First-principles data

* trigonal GeSi4C [P3m1, trigonal], (11-20)-oriented surface, thickness t = 3.6 Å: PBEsol mean distance to the nearest neighbour 2.055 Å, distance between the film's outermost nuclei 2.621 Å, shortest distance between two atoms 1.815 Å